{"compound": "Mn3PtS8", "space_group": "R-3m", "method": "HISS", "hole eff. mass (directional harmonic avg.) [m₀]": 1.046, "maximum site-projected spin moment [μB]": 3.552}
{"compound": "W2IrRh3Al2", "space_group": "I4mm", "method": "PBEsol", "density of electronic states g(E) within roughly 0.4 eV on either side of the Fermi level [states/eV per atom]": 0.353, "G_Hill [GPa]": 158.1, "Young's modulus E in the Hill approximation [GPa]": 397.1, "maximum zone-centre vibrational frequency of the computational cell [cm-1]": 373.5, "ΔE_mix vs. P4/mmm WRh2Al and P4/mmm WIr2Al [meV per atom]": -4.399, "Poisson's ratio (Voigt–Reuss–Hill average)": 0.256}
{"compound": "Sc3AsTe3", "space_group": "P2_1/m", "system": "Sb(As), on 1 of 4 sublattice sites", "method": "r²SCAN", "density of electronic states g(E) within roughly 0.4 eV on either side of the Fermi level [states/eV per atom]": 0.154}
{"compound": "rhombohedral vanadium(III) oxide", "method": "HSE06", "remark": "doubtful: it includes the strain energy of another functional's geometry", "ΔE_f [eV atom⁻¹]": -2.81, "observed": "formation enthalpy -1218.8 kJ/mol (hexagonal, 298 K)"}
{"compound": "CuAl2-type iron distannide", "system": "Ir(Fe), on 1 of 8 sublattice sites", "method": "HSE06", "remark": "not the ground state; doubtful: it includes the strain energy of another functional's geometry", "substitutional energy [eV]": -1.30}
{"compound": "MnFe2Pt8", "space_group": "C2/m", "method": "PBEsol", "v_L (polycrystal) [km/s]": 4.458, "polycrystalline shear wave velocity [km/s]": 2.231, "elastic-constant Debye temperature T_D [K]": 306.7}
{"compound": "Ta3V3FeIr", "space_group": "R3", "method": "r²SCAN", "ΔE_f [eV atom⁻¹]": -0.24}
{"compound": "SrS3 (strontium trisulfide)", "space_group": "Aea2", "system": "(010) slab, d_slab = 4.0 Å", "method": "HSE06", "E_surf [J/m^2]": 0.29}
{"compound": "Y6Rh5Cu", "space_group": "Cmmm", "method": "PBEsol", "compression modulus [GPa]": 112}
{"compound": "Mn2Ga3", "space_group": "P4/m", "system": "Pb(Ga) (next to 8 Ga and 4 Mn), on 1 of 18 sublattice sites", "method": "PBEsol", "density of electronic states g(E) within roughly 0.4 eV on either side of the Fermi level [states/eV per atom]": 0.567, "spin polarization near the Fermi level [%]": -15.36, "total spin magnetic moment of the cell [μB]": 29.95, "maximum site-projected spin moment [μB]": 2.736}
{"compound": "HfSn4SSe9", "system": "2D slab", "method": "HSE06", "remark": "doubtful", "ionization potential (IP) [eV]": 6.44}
{"compound": "VCr3", "space_group": "Cmcm", "system": "neutral Cr vacancy (next to 4 Cr and 4 V), 32-atom cell, V-rich", "method": "r2SCAN+rVV10", "formation enthalpy [eV]": 3.32}
{"compound": "SrPO3F (strontium monofluorophosphate)", "space_group": "P2_1/c", "system": "H(F), on 1 of 4 sublattice sites", "method": "SevenNet-0 (machine-learned potential)", "substitutional energy [eV]": 3.43}
{"compound": "PtNiZn3 (001)", "space_group": "C2/c", "system": "d_slab = 8.6 Å", "method": "MACE-MPA-0 (machine-learned potential)", "E_surf [J/m^2]": 1.02}
{"compound": "Mo2Pd3", "space_group": "I4/mmm", "method": "PBEsol", "lowest optical-branch frequency at the BZ center (negative for an imaginary mode) [cm-1]": 92.31}
{"compound": "NaAg3ZrSe2S2", "space_group": "Cmm2", "method": "Hartree-Fock", "maximum zone-centre vibrational frequency of the computational cell [cm-1]": 377.3, "ΔE_mix vs. P-43m NaAg3ZrSe4 and P-43m NaAg3ZrS4 [meV per atom]": -1.467}